At the DFT (PBE) level, MgSb2O6 (P42/mnm) (+3% biaxial strain in the (001) plane) shows a lattice strain perpendicular to the (001) planes of -1.517 %.
At the DFT (r2SCAN) level, Ti₅Se₄ (#87) (-0.75% biaxial strain in the (001) plane) shows a lattice strain perpendicular to the (001) planes of 0.448 %.
According to DFT (PBE), WHfTe₈ (#89) (-0.75% biaxial strain in the (001) plane) has a lattice strain perpendicular to the (001) planes of 0.191 %.
According to DFT (PBE), V₄TiSi₃ (#140) (+1.5% biaxial strain in the (001) plane) has a lattice strain perpendicular to the (001) planes of -0.894 %.
At the DFT (r2SCAN) level, Ti₃PbSr₂O₉ (#123) (-1% biaxial strain in the (001) plane) shows a lattice strain perpendicular to the (001) planes of 0.700 %.
According to DFT (PBEsol), Ti₂ZrBa₃O₉ (#123) (+0.5% biaxial strain in the (001) plane) has a lattice strain perpendicular to the (001) planes of -0.300 %.
At the DFT (PBEsol) level, gamma-lithium aluminum oxide (+0.5% biaxial strain in the (001) plane) shows a lattice strain perpendicular to the (001) planes of -0.408 %.
At the DFT (r2SCAN) level, PdPb2 (I4/mcm) (+3% biaxial strain in the (001) plane) shows a lattice strain perpendicular to the (001) planes of -2.594 %.
At the DFT (PBE) level, PbGeTi₂O₆ (#107) (-3% biaxial strain in the (001) plane) shows a lattice strain perpendicular to the (001) planes of 4.871 %.
At the rev-vdW-DF2 level, CoSbO₃ (#99) (+0.8% biaxial strain in the (001) plane) shows a lattice strain perpendicular to the (001) planes of -0.721 %.
According to DFT (r2SCAN), Sr2CuTeO6 (I4/m) (+2.4% biaxial strain in the (001) plane) has a lattice strain perpendicular to the (001) planes of -2.981 %.
According to DFT (PBE), NaKH₂S₂ (#6) (-1.5% biaxial strain in the (001) plane) has a lattice strain perpendicular to the (001) planes of 0.671 %.
At the DFT (PBE) level, NiPtHf₂Ge₂ (#115) (+2% biaxial strain in the (001) plane) shows a lattice strain perpendicular to the (001) planes of -1.889 %.
At the DFT (PBEsol) level, AlSc₄YN₆ (#99) (+1% biaxial strain in the (001) plane) shows a lattice strain perpendicular to the (001) planes of -0.706 %.
At the DFT-LDA level, LiLaSb2O7 (I-4m2) (-4.5% biaxial strain in the (001) plane) shows a lattice strain perpendicular to the (001) planes of 7.318 %.
According to DFT (PBEsol), Ti₂ZrHf₂N₅ (#139) (-0.75% biaxial strain in the (001) plane) has a lattice strain perpendicular to the (001) planes of 0.310 %.
According to DFT (PBEsol), Co₂LaCeSi₂ (#99) (-0.5% biaxial strain in the (001) plane) has a lattice strain perpendicular to the (001) planes of 0.620 %.
According to DFT (PBEsol), Ni₄ZrAs₂ (#136) (-1% biaxial strain in the (001) plane) has a lattice strain perpendicular to the (001) planes of 1.018 %.
According to DFT (PBE), Cu₂Ca₃O₄Cl₂ (#139) (-1% biaxial strain in the (001) plane) has a lattice strain perpendicular to the (001) planes of 2.248 %.
At the DFT (PBE) level, OsK₂Cl₅Br (#107) (-1.5% biaxial strain in the (001) plane) shows a lattice strain perpendicular to the (001) planes of 1.568 %.
At the DFT (PBE) level, MgFeO2 (Pmmm) (-0.5% biaxial strain in the (001) plane) shows a lattice strain perpendicular to the (001) planes of 0.459 %.
According to DFT (PBE), ZnPdMn₂ (#123) (+1% biaxial strain in the (001) plane) has a lattice strain perpendicular to the (001) planes of -1.661 %.
According to DFT (PBE), InSc₂Y₂N₅ (#139) (+1% biaxial strain in the (001) plane) has a lattice strain perpendicular to the (001) planes of -0.604 %.
According to DFT (PBEsol), FeCuCa₂O₄ (#123) (+2.4% biaxial strain in the (001) plane) has a lattice strain perpendicular to the (001) planes of -1.016 %.